Computed values

- rhombohedral Ti3AgS6(11-20) surface (R-3), 8.8 Å thick layer: BEEF-vdW WF 5.5 eV
- tetragonal Hf5BN4 (I4/m): r²SCAN a 7.261 angstrom, c lattice constant 4.567 angstrom
- rhombohedral LaH2I (R-3m), 2D slab, thickness of 2 layers: MGGAC electron affinity 3.9 eV
- tetragonal NbMo11Al4 (I-42m), Nb_Mo× defect (site 3 of 3), 32-atom cell, μ_i = μ_i(pure element): PET-OMAD-S (machine-learned potential) E_f 0.1 eV
- tetragonal Cu2CdSnTe4 (I-42m), Sb_Cd defect, 1/5 substitution: r²SCAN a 6.277 angstrom, c lattice constant 12.48 angstrom, average nearest-neighbor distance at the 4-coordinate dopant site 3.004 angstrom, relative change in volume per atom 1.652 %
- tetragonal Ta3Mo4(001) surface (I4/mmm), 11.2 Å thick layer: PBEsol mean density of states in a window of roughly ±0.2 eV centred on E_F 1.553 states/eV per atom
- hexagonal ordered Ba0.75Ca0.25(11-20) surface (P-6m2), 4.2 Å thick layer: HSEsol calculated VBM–CBM gap 0.0 eV
- monoclinic YFe2O4 (P2/m), Ni_Fe defect, 1/8 substitution: r²SCAN (remark: doubtful: the moment doesn't fit the electron count, so bands are partly filled on this k-mesh) net spin magnetisation per cell 3.619 μB, maximum spin magnetic moment on a single atom 3.795 μB